[DFT-LDA] MnP2SnSe4S2, freestanding sheet (remark: doubtful: the cell and its end members may not have kept one structure): mixing enthalpy ΔH_mix with respect to MnP2SnS6 and MnP2SnSe6 in the same 2D structure = 1.354 meV/atom